Computed values

According to EV93, Ag3RbS2 [C2/m] has a harmonic mean of the directional hole effective masses of 0.874 m0.
According to r2SCAN+rVV10, C30H18 [P21/c] (at 2 GPa) has a harmonic mean of the directional hole effective masses of 1.059 m0.